DFT (PBEsol) predicts that Pb2ZrTiO6 [Pmm2] has a volume of 13.6 Å³/atom.
DFT (PBEsol) predicts that Zr4AsSe5 [C2/m] has an E_form of -1.33 eV per atom.